DFT results

r2SCAN run on hexagonal MgAl2C2 (P63/mmc) finished: static dielectric constant ε_0 in the Fröhlich polaron model = 21.2
r2SCAN run on orthorhombic KSrP (Pnma) finished: static dielectric constant ε_0 in the Fröhlich polaron model = 11.2
r2SCAN run on rhombohedral MgSiF6 (R-3) finished: static dielectric constant ε_0 in the Fröhlich polaron model = 4.4
r2SCAN run on tetragonal Bi2ScO4Br (P4/mmm) finished: static dielectric constant ε_0 in the Fröhlich polaron model = 26.8
r2SCAN run on orthorhombic MgB2C2 (Pnnm) finished: static dielectric constant ε_0 in the Fröhlich polaron model = 12.0
r2SCAN+rVV10 run on rhombohedral KScSeS (R-3m) finished: static dielectric constant ε_0 in the Fröhlich polaron model = 13.0
r2SCAN run on rhombohedral CsScO2 (R-3m) finished: static dielectric constant ε_0 in the Fröhlich polaron model = 24.4
r2SCAN run on GaRhO3 (Pna21) finished: static dielectric constant ε_0 in the Fröhlich polaron model = 13.4
r2SCAN run on CaAl2C2 (P-3m1) finished: static dielectric constant ε_0 in the Fröhlich polaron model = 17.6
r2SCAN run on tetragonal NaPb2BrF4 (P4/mmm) finished: static dielectric constant ε_0 in the Fröhlich polaron model = 16.5